Simulation summary

| Crystal | Symmetry | System | Functional | Result |
|---|---|---|---|---|
| Co2NiSn3 | Cmmm | (001) surface | r2SCAN meta-GGA | H2S adsorption energy ΔE_ads in the molecular state from r2SCAN -0.44 eV |
| BaO4SrTi | Pnma | - | HSE06 hybrid DFT | computed band gap Eg 3.5 eV |
| Ba2PtH4 | Pbcm | (010) surface | r2SCAN meta-GGA | surface formation energy 0.5 J/m2 |
| AuInS2 | R-3m | - | HSE06 hybrid DFT | atomic volume 24 A^3/atom |
| AlLi2Pd2 | I4/mmm | - | DFT (PBEsol) | elastic shear modulus 36 GPa; Young's modulus (Y) 86 GPa |
| AuAs2 | Pbcn | - | r2SCAN meta-GGA | density 8.44 g/cm^3; ΔE vs. competing phases 12 meV per atom; atomization energy per atom 3.08 eV atom⁻¹ |
| K2Te14Zn13 | P-4m2 | - | r2SCAN meta-GGA | incompressibility 43 GPa |
| TlY8Mn7O24 | P-1 | - | r²SCAN+U | incompressibility 167 GPa |
| CaFeO4 | I41/amd | - | r2SCAN meta-GGA | incompressibility 76 GPa |
| O4UZn | P2/c | (010) surface | r2SCAN meta-GGA | surface formation energy 0.8 J/m2 |
| CuNZr2 | P63/mmc | - | r2SCAN meta-GGA | atomic volume 16 A^3/atom |
| ClHgS | C2/m | - | r²SCAN+rVV10 | computed smallest direct band-gap energy Eg,dir 1.77 eV |